Calculated properties

Calculations on a W dopant on a Si site (W_Si) in 3C-SiC in No. 216 (q = +2, without phonon-carrier scattering) with r2SCAN + T-matrix and Boltzmann transport (remark: this method missed its lab check on dopants that give free carriers; the defect's scattering is probably a little low; rough, as it's largely extrapolated to long waves) yield a phonon thermal conductivity at 300 K and a defect density of 1 × 10²¹ cm⁻³ of 44.8 W/(m K).
Calculations on a H dopant on an O site (H_O) in alpha-Al2O3 in No. 167 (q = +1, defect density 1×10²⁰ cm⁻³, without phonon-carrier scattering, orientational average) with PBEsol (partly with r2SCAN force constants) + T-matrix and Boltzmann transport (remark: the same calculation in r2SCAN missed its lab check on dopants that give free carriers; the defect's scattering is probably a little low) yield a κ_lat at 300 K with the defect modeled as a pure force-constant perturbation of 32.5 W/(m K).
With r2SCAN + T-matrix and Boltzmann transport, we obtain for a Sn dopant on a Ga site (Sn_Ga) in ZnInGaO4 in No. 160 (ordered host, defect charge +1, defect density 1E20/cm³, carrier scattering of phonons omitted, direction-averaged) (remark: this method missed its lab check on dopants that give free carriers; the real, disordered material conducts heat much less well) a lattice thermal conductivity at 300 K with defect scattering from the mass difference only of 23.9 W/(m K).
Calculations on a Sb dopant on an Al site (Sb_Al) in w-AlN (q = -2, defect density 1×10²⁰ cm⁻³, without phonon-carrier scattering, orientational average) with PBEsol (partly with r2SCAN force constants) + T-matrix and Boltzmann transport (remark: the same calculation in r2SCAN missed its lab check on dopants that give free carriers; from a small supercell, whose images affect the defect strongly) yield a lattice thermal conductivity at 300 K with defect scattering from the mass difference only of 128 W/(m K).
Calculations on a Ge substitutional (Ge_C) in diamond (C) (neutral charge state) with r2SCAN + T-matrix and Boltzmann transport (remark: this method missed its lab check; rough, as it's largely extrapolated to long waves) yield a phonon thermal conductivity at 300 K and a defect density of 1 × 10²¹ cm⁻³ of 170 W/(m K).
Calculations on a Hf dopant on a Ga site (Hf_Ga) in monoclinic Ga2O3 (1×10²⁰ defects per cm³ on octahedral gallium sites, each of charge +1, ignoring scattering by free electrons and holes, mean over crystal directions) with r2SCAN + T-matrix and Boltzmann transport (remark: this method missed its lab check on dopants that give free carriers; the defect's scattering is probably a little low) yield a κ_lat at 300 K with the defect modeled as a pure force-constant perturbation of 17.3 W/(m K).